* SiOCH model surface of methylated a-SiO2 (2.8 Si-CH3/nm², 1.4 OH/nm²), tetrakis(dimethylamido)zirconium adsorbed, 1.45 nm² cell: optB88-vdW//r2SCAN+rVV10 (remark: not checked against measurements; one patch of a glass that a learned potential made; the slab may have a lower form) adsorption energy for molecular (undissociated) adsorption, negative if favourable -1.42 eV